1. NbO6Sr2Ti (P4/mmm, no. 123): r²SCAN E_f -3.29 eV per atom
2. ordered Mg0.75Zn0.25O (Pm-3m, no. 221): SevenNet-0 (machine-learned potential) bulk elastic modulus 149 GPa
3. FeNi4 (C2/m, no. 12), under uniaxial strain of +1.6% in the [100] direction: GGA-PBE net spin moment 1.02 μB/atom; vs experiment: unstrained FeNi4 (fcc, Fm-3m): saturation moment per atom 1 μB (0 K)
4. Sr2ZnN2 (I4/mmm), +1% biaxial strain in the (100) plane: GGA-PBEsol (remark: doubtful) direction-averaged hole mass m_h (harmonic mean) 0.741 m_e
5. CaCr2O4 spinel, (001)-layered antiferromagnetic order: LDA+U net spin moment 0.00 μB/atom
6. TaMo2WAs6 (Cm): GGA-PBEsol calculated energy band gap 0.00 eV
7. Ga2AlP3 (I-4m2), at 8 GPa: PET-OMat-S (machine-learned potential) V/N 19.2 Å^3/atom
8. CoMnO3 (R-3): LDA V/N 8.8 Å^3/atom
9. Cu3NbS2Se2 (Cmm2, no. 35), -1% isotropic strain within the (001) plane: r²SCAN V/N 21.3 Å^3/atom
10. ordered NaReAs0.5P0.5 (P4mm, no. 99), +1.5% isotropic strain within the (001) plane: PET-OMat-S (machine-learned potential) energy relative to the unstrained structure 3.571 meV per atom, mean in-plane stress (negative in compression) 2.000 GPa
11. Co5IrW2 (Amm2, no. 38), at the lattice parameters of Ta2IrCo5: GGA-PBE density of states within about 0.2 eV of the Fermi energy 0.702 states/eV per atom, spin polarization P close to the Fermi level -3.71 %, largest atomic spin magnetic moment 0.660 μB
12. Hf5N6Zr (P-62m, no. 189), under uniaxial strain of +2.25% in the [0001] direction: GGA-PBE ⟨ε_⊥⟩ -0.400 %